Computed values

| crystal | space group | case | functional | difference between the largest and the smallest expansion along the cell's axes, from 300 K to 1600 K, in dynamics under a universal potential [10⁻⁶/K] |
|---|---|---|---|---|
| Hf₂Co₃Si | P6₃/mmc | temperature: 1600 | PET-MAD | 4.4 |
| TaNiPt | Pbcm | temperature: 1600 | PET-MAD | 2.9 |
| ScPt₂Al | P6₃/mmc | temperature: 1600 | PET-MAD | 10.0 |
| GeNb₂O₇ | C2/c | temperature: 1600 | PET-MAD | 3.6 |
| tetragonal lithium metaborate | - | temperature: 1600 | PET-MAD | 21.3 |